Calculated properties

Q: What does r²SCAN+rVV10 give for the (001) surface of Sn3ZnSb2 [Pmma]?
A: The surface energy is 0.54 J/m².

Task: estimate the r2SCAN result for Ba2Ti2Te5 [I4/mmm].
Answer: largest atomic moment 0.99 μB, magnetisation 0.00 T, size of the spin polarisation at Fermi level 0.00 % and lead of parallel spins over the best other order -6 meV per magnetic atom

Q: What does r²SCAN+U give for CoMgCuO3 [P2_1/m] (no spin)?
A: The formation energy is -1.69 eV per atom.

Q: What does r²SCAN+U give for Cu3CdO4 [Pm-3n]?
A: The gain of the lowest order found, collinear or not, over the try's own is 0.0 meV per magnetic atom, the gain of a non-collinear order with the crystal held is 0.0 meV per magnetic atom, the gain of a non-collinear order over the lowest collinear one is 0.0 meV per magnetic atom, the gain of a non-coplanar order over the lowest flat or collinear one is 0.0 meV per magnetic atom, the lead of the lowest order, collinear or not, over parallel spins is 70 meV per magnetic atom and the magnetisation with spins free to turn is 0.00 T.

Task: estimate the r2SCAN result for HfGe2N4 [P-3m1].
Answer: volume 12.1 Å³ per atom

Q: What does r²SCAN+U give for VMnMg2O4 [I-4m2]?
A: The formation energy is -2.53 eV per atom.

Q: What does r2SCAN give for WZr2N4 [Pmmn]?
A: The density is 8.09 g/cm³, the cohesive energy is 6.82 eV/atom and the states at Fermi level is 0.18 per eV per atom.

Task: estimate the r2SCAN result for Sr3TaO5 [R3].
Answer: volume 16.4 Å³ per atom

Task: estimate the r2SCAN result for Ta3AlN6 [Ia-3].
Answer: formation energy -1.26 eV per atom

Task: estimate the r²SCAN+rVV10 result for BiSbF [R-3m].
Answer: formation energy -0.90 eV per atom

Task: estimate the r²SCAN+U result for NiAl2O5 [Pnnm].
Answer: calculated band gap 1.75 eV

Task: estimate the r²SCAN+rVV10 result for Sn2GeAs4 [Pc].
Answer: density 5.56 g/cm³, energy above competing phases 49 meV/atom and cohesive energy 3.35 eV/atom

Q: What does r2SCAN give for Fe2PdAg [P4/mmm]?
A: The volume is 14.2 Å³ per atom.

Task: estimate the AFQMC on cohesion (with the RPA's size correction) result for Ti2Y2O7 [C2/m].
Answer: cohesive energy by AFQMC 6.95 eV per atom and share of the cohesive energy that comes from correlation 34 %

Q: What does r2SCAN give for RuInSrO5 [C2/m]?
A: The density is 6.18 g/cm³, the energy above competing phases is 66 meV/atom and the cohesive energy is 4.96 eV/atom.

Q: What does r2SCAN give for SnCr2BaS5 [I4/mmm]?
A: The formation energy is -1.03 eV per atom.